Calculated properties

We ran HSE06//r2SCAN+rVV10 on the removal of one surface atom as SiO(g) on initially bare 4H-SiC(11-20) after adsorption of 3.7 O per nm² (A = 1.07 nm² per surface cell) (remark: not checked against measurements; a lower structure may exist; a rebuilt layer, which a real surface needn't reach; an upper bound) and found that its removal energy of the most easily removed site found, with surface species providing any ligands is 6.35 eV.